DFT-r2SCAN predicts that YSc2Au4In (R-3m) has a plasma frequency of 3.17 eV, a √⟨v_F²⟩ of 4.11 ×10⁵ m/s, a ρλ of 21.9 ×10⁻¹⁶ Ω m², a smallest principal plasma frequency of 3.09 eV, a largest intraband plasma frequency of 3.31 eV and a product of resistivity and electron mean free path along the most favourable axis of 20.4 ×10⁻¹⁶ Ω m².
r2SCAN+rVV10 gives OsBr6Cl (C2/c) an Os-projected spin moment magnitude from a calculation with spin-orbit coupling of 1.39 μB.
r2SCAN+rVV10 predicts that ThHTeI (R3m) has a modulus of the iodine nuclear quadrupole coupling e²Qq/h of 97.3 MHz and a highest I NQR frequency of 29.2 MHz.
r2SCAN+rVV10 gives C5H6AgClN2O4 (P-1) a ΔE(VB1–VB2) of 0.21 eV.
DFT-r2SCAN gives Mg7PdIn2 (C2/c) a Bader volume averaged over Mg sites of 9.2 Å^3, a Bader volume averaged over Pd sites of 54.7 Å^3 and a Bader volume averaged over In sites of 48.7 Å^3.
DFT-r2SCAN gives Cs2KAsO4 (P2_1/m) a hydrostatic pressure coefficient of the energy gap of 188 meV/GPa, a calculated band-gap deformation potential dE_g/d ln V of -5.33 eV, a calculated hydrostatic deformation potential of the lowest direct gap (dE/d ln V) of -5.55 eV and a K of 28.4 GPa.
DFT-r2SCAN predicts that HfFe2Pd9 (P4/mmm) has a n(Hf 5d) per atom summed over filled states of 2.7, a barycentre of the filled part of the Hf 5d band referenced to the Fermi energy of -3.26 eV, a n(Fe 3d) per atom summed over filled states of 6.3, a barycentre of the filled part of the Fe 3d band referenced to the Fermi energy of -4.20 eV, a n(Pd 4d) per atom summed over filled states of 9.3 and a barycentre of the filled part of the Pd 4d band referenced to the Fermi energy of -2.99 eV.
r2SCAN+U predicts that KFe2Al3Si2O10(OH)2 (P1) has an electron effective mass along an axis tilted 11 degrees from [110] of 0.80 m_e, an electron effective mass along an axis tilted 14 degrees from [1−10] of 0.83 m_e and an effective mass of electrons at an angle of 13° to the crystallographic c axis of 0.88 m_e.
DFT-r2SCAN predicts that La3Sc5O12 (Ia-3d) has a bulk modulus K of 135 GPa.
r2SCAN+rVV10 predicts that MnSb3 (Im-3) has a V/N of 27.2 Å3/atom.
DFT-r2SCAN gives BaSrCa2Cu (P4/mmm) an imaginary part of the interband dielectric function at 0.5 eV of 37, an imaginary part of the interband dielectric function at 0.75 eV of 36, an imaginary part of the interband dielectric function at 1 eV of 28, an imaginary part of the interband dielectric function at 1.25 eV of 18, an imaginary part of the interband dielectric function at 1.5 eV of 12 and an imaginary part of the interband dielectric function at 2 eV of 7.1.
r2SCAN+U gives LiSr4Mo3O12 (Im-3m) an electron density-of-states effective mass of 1.5 m_e, a 300 K effective density of conduction-band states NC of 4.6e+19 cm^-3, a separation between the lowest conduction band and the next one of the same spin of 0.00 eV, an energy separation to the opposite-spin conduction band minimum of 0.22 eV, an effective hole mass of 4.3 m_e and a valence-band density-of-states effective mass of 6.5 m_e.
DFT-r2SCAN predicts that Hf6PdSn (Pm-3) has a V/N of 20.7 Å3/atom.
r2SCAN shifted to the HSE06 gap predicts that NaCuSc2Se4 (Cmcm) has a refractive index at 589 nm for light polarized along a of 3.16, a refractive index along the b axis at 589 nm of 3.23 and a real part of the refractive index for E ∥ c at 589 nm of 3.28.
r2SCAN+rVV10 predicts that Rb2SrCaBr6 (P21/c) has a modulus of the strontium nuclear quadrupole coupling e²Qq/h of 5.58 MHz, a highest Sr NQR frequency of 0.928 MHz, a principal component of the electric field gradient at the calcium site of 0.35 ×10²¹ V/m², an asymmetry parameter η of the Ca EFG tensor of 0.36, a modulus of the calcium nuclear quadrupole coupling e²Qq/h of 0.346 MHz and a highest Ca NQR frequency of 0.073 MHz.
r2SCAN+rVV10 gives CsKPH (P3m1) a mh* (ab plane) of 2.8 m_e and an effective mass of holes in the c direction of 1.4 m_e.
r2SCAN+rVV10 gives La2BiSb (R-3m) (remark: metallic, and in good metals electrons carry most of the heat) a Pugh's ratio B/G of 1.73, a speed of sound (longitudinal) of 3.71 km/s, a shear wave velocity of 2.12 km/s, an average sound velocity of 2.36 km/s, a T_Debye of 213 K and a minimal lattice thermal conductivity (k_min) of 0.41 W/m-K.
DFT-r2SCAN gives LaAu2Sn2 (I4/mmm) a plasma frequency of 4.77 eV, a √⟨v_F²⟩ of 8.13 ×10⁵ m/s, a ρλ of 19.4 ×10⁻¹⁶ Ω m², a smallest principal plasma frequency of 1.97 eV, a largest intraband plasma frequency of 5.68 eV and a product of resistivity and electron mean free path along the most favourable axis of 14.1 ×10⁻¹⁶ Ω m².
DFT-r2SCAN gives MgPd12Au3 (P4/mmm) a plasma frequency of 5.13 eV, a √⟨v_F²⟩ of 3.82 ×10⁵ m/s, a ρλ of 9.01 ×10⁻¹⁶ Ω m², a smallest principal plasma frequency of 4.86 eV, a largest intraband plasma frequency of 5.26 eV and a product of resistivity and electron mean free path along the most favourable axis of 8.71 ×10⁻¹⁶ Ω m².
r2SCAN+U predicts that KBa2UO5 (Immm) has a n(K 3p) per atom summed over filled states of 6.0, a band center ε_3p − E_VBM of occupied K states of -14.40 eV, a n(Ba 5p) per atom summed over filled states of 5.9, a band center ε_5p − E_VBM of occupied Ba states of -12.01 eV, a n(U 6d) per atom summed over filled states of 1.6 and a band center ε_6d − E_VBM of occupied U states of -3.71 eV.
DFT-r2SCAN gives CeCd3P3 (P6_3/mmc) an energy above hull (E_hull) of 0.0 meV per atom, a cohesive energy per atom of 3.13 eV/atom and a calculated density of 5.62 g/cm³.
DFT-r2SCAN predicts that Mn2Fe5 (P-1) has a C24 of 0.2 GPa, a C25 of 1.3 GPa, a C26 of 49.8 GPa, a C34 of -3.6 GPa, a C35 of -22.7 GPa and a C36 of -9.0 GPa.
r2SCAN+rVV10 predicts that C18H42O2OsP2 (P-1) has a C11 of 19.6 GPa, a C12 of 6.2 GPa, a C13 of 5.8 GPa, a C22 of 20.5 GPa, a C23 of 13.7 GPa and a C33 of 22.8 GPa.
r2SCAN with spin–orbit coupling gives Ca(SH)I (P6_3mc) a r²SCAN energy gap with spin-orbit interaction of 3.83 eV.